Simulation summary

According to PET-OMat-S (machine-learned potential), TiMoNiAl (F-43m) (remark: without LO-TO splitting) has a highest Γ-point phonon frequency of 307 cm^-1.

At the DFT-PBEsol level, Mg2SeTe (P4/mmm) (remark: without LO-TO splitting) shows a highest Γ-point phonon frequency of 244 cm^-1.

At the DFT-PBEsol level, Au2ZnSiS4 (Pmn2_1) (-2.4% (001) biaxial strain) (remark: without LO-TO splitting) shows a highest Γ-point phonon frequency of 520 cm^-1.

At the SevenNet-l3i5 (machine-learned potential) level, MgHfN2 (R-3m) (remark: without LO-TO splitting) shows a highest Γ-point phonon frequency of 637 cm^-1.